Calculated properties

Calculations on the (010) surface of orthorhombic Cu2GeSe3 (Imm2) with RPBE yield an O adsorption energy (RPBE) of 2.21 eV.
Calculations on Re2B3(10-10) surface (P63/mmc) with RPBE yield an O adsorption energy (RPBE) of -0.74 eV.
Calculations on Y3Co(010) surface (Pnma) with RPBE yield an O adsorption energy (RPBE) of -3.28 eV, a C adsorption energy (RPBE) of 1.31 eV and a RPBE adsorption energy of C relative to that of O of 4.585 eV.
Calculations on Ni6O7(-121) surface (P-1) with RPBE yield an O adsorption energy (RPBE) of 2.00 eV.
With RPBE, we obtain for Au5ZnGa (Cmcm) an O adsorption energy (RPBE) of 1.561 eV, an energy of adsorption of OOH (GGA-RPBE) of 3.54 eV and a ΔE_O* − ΔE_OOH* from RPBE of -1.98 eV.
With RPBE, we obtain for ScCoSn(101) surface (Pnma) an O adsorption energy (RPBE) of -1.917 eV.
With RPBE, we obtain for chalcopyrite AgInTe2(110) surface an O adsorption energy (RPBE) of 1.80 eV, an energy of adsorption of CO (GGA-RPBE) of 0.00 eV and a ΔE_O* − ΔE_CO* from RPBE of 1.80 eV.
Calculations on ordered W0.4Mo0.6 (I4/mmm) with RPBE yield an O adsorption energy (RPBE) of -1.53 eV, a N adsorption energy (RPBE) of -1.72 eV and a RPBE adsorption energy of N relative to that of O of -0.187 eV.
With RPBE, we obtain for HoZrPt6(112) surface (P4/mmm) an O adsorption energy (RPBE) of 0.10 eV, an energy of adsorption of OH (GGA-RPBE) of -0.59 eV and a ΔE_O* − ΔE_OH* from RPBE of 0.69 eV.
With RPBE, we obtain for the (10-10) surface of ZnTi3N2 (P63/mmc) an O adsorption energy (RPBE) of -2.311 eV.
With RPBE, we obtain for the (20-21) surface of ScNi6Ge4 (P-6m2) an O adsorption energy (RPBE) of -0.82 eV, an energy of adsorption of CO (GGA-RPBE) of -1.66 eV and a ΔE_O* − ΔE_CO* from RPBE of 0.85 eV.
Calculations on YIrGa(210) surface (Pnma) with RPBE yield an O adsorption energy (RPBE) of -0.954 eV, an energy of adsorption of OOH (GGA-RPBE) of 2.39 eV and a ΔE_O* − ΔE_OOH* from RPBE of -3.34 eV.
Calculations on SrPd4Au8 (I4/mmm) with RPBE (remark: +1.41 eV on another face) yield an O adsorption energy (RPBE) of 1.068 eV.
With RPBE, we obtain for FeCoSi2(100) surface (P21) an O adsorption energy (RPBE) of -0.162 eV.
With RPBE, we obtain for the (100) surface of Ti3Mo3B4 (Amm2) (slab: large) an O adsorption energy (RPBE) of -2.491 eV.
With RPBE, we obtain for hexagonal HfB2(10-11) surface an O adsorption energy (RPBE) of -2.17 eV.